First-principles data

[PBEsol on HSE06 geometries] amorphous Al2O3 on amorphous SiO2, O vacancy (charge 0; 0.6 Å into the amorphous Al2O3 from the interface; nearest its centre are Si at 1.5 Å, Al at 1.6 Å and O at 2.5 Å) in a stack (remark: atoms' shifts narrowly missed their lab check; one small model of the interface): Al 2p ΔBE due to the defect (initial state, single atom, r = 3.6 Å from the defect centre) = -0.10 eV, initial-state Al 2p core-level shift (CLS) in binding energy due to the defect for a single atom at 3.7 Å from its centre (lower in value of 2 inequivalent sites there) = -0.14 eV, initial-state ΔBE(Al 2p) due to the defect (single atom, higher ΔBE of 2 site types 3.7 Å from defect center) = 0.14 eV, O 1s ΔBE due to the defect (initial state, single atom, r = 3.8 Å from the defect centre) = 0.01 eV
[PBEsol on HSE06 geometries] a-Al2O3-coated a-InGaZn4O7, O vacancy with added 2 H (charge +2; 1.2 Å into the amorphous Al2O3 from the interface; nearest its centre are H at 1.5 Å, Al at 1.9 Å and O at 2.0 Å) in a stack (remark: atoms' shifts narrowly missed their lab check; one small model of the interface; includes a wider rearrangement of the stack): Al 2p ΔBE due to the defect (initial state, single atom, r = 3.3 Å from the defect centre) = 0.33 eV, initial-state O 1s core-level shift (CLS) in binding energy due to the defect for a single atom at 3.5 Å from its centre (lower in value of 2 inequivalent sites there) = 0.59 eV, initial-state ΔBE(O 1s) due to the defect (single atom, higher ΔBE of 2 site types 3.5 Å from defect center) = 0.81 eV, O 1s ΔBE due to the defect (initial state, single atom, r = 4.0 Å from the defect centre) = 0.79 eV, O 1s ΔBE due to the defect (initial state, single atom, r = 4.2 Å from the defect centre) = 0.21 eV, Al 2p ΔBE due to the defect (initial state, single atom, r = 4.4 Å from the defect centre) = 0.50 eV
[PBEsol on HSE06 geometries] amorphous ZrO2 on amorphous Al2O3, interstitial H (charge -1; 0.1 Å into the amorphous Al2O3 from the interface; nearest its centre are H at 0.0 Å, Zr at 2.0 Å and Zr at 2.0 Å) in a stack (remark: atoms' shifts narrowly missed their lab check; one small model of the interface): mean defect-induced chemical shift of the aluminum 2p binding energy (initial state, 2 atoms at 3.2 Å from the defect centre) = -0.10 eV, O 1s ΔBE due to the defect (initial state, single atom, r = 3.3 Å from the defect centre) = -0.16 eV, Zr 3d ΔBE due to the defect (initial state, single atom, r = 3.3 Å from the defect centre) = -0.23 eV
[PBEsol on r²SCAN geometries] amorphous Al2O3 between TiN(001) electrodes with 5.2 more O per nm², Al on Ti's site (2.0 Å into the amorphous Al2O3 from the electrode's outer plane; nearest its centre are Al at 0.0 Å, O at 1.8 Å and O at 1.8 Å) in a stack (remark: atoms' shifts narrowly missed their lab check; one small model of the interface; the stack has a lower, rebuilt form; includes a wider rearrangement of the stack; atoms move off their sites): Al 2p ΔBE due to the defect (initial state, single atom, r = 2.8 Å from the defect centre) = 0.53 eV, change in Ti 2p binding energy on introducing the defect (initial-state model, single-atom value, 3rd highest among 3 kinds of site 2.9 Å from the defect centre) = -0.29 eV, initial-state contribution to the defect-induced Ti 2p binding-energy shift ΔE_B of an individual atom 2.9 Å from the defect center (algebraically 2nd highest of 3 distinct shifts at that distance) = 0.02 eV, initial-state Ti 2p BE shift due to the defect for the atom with the highest of 3 distinct values 2.9 Å from its center = 0.18 eV, Al 2p ΔBE due to the defect (initial state, single atom, r = 3.0 Å from the defect centre) = 0.80 eV, Al 2p ΔBE due to the defect (initial state, single atom, r = 3.1 Å from the defect centre) = 0.29 eV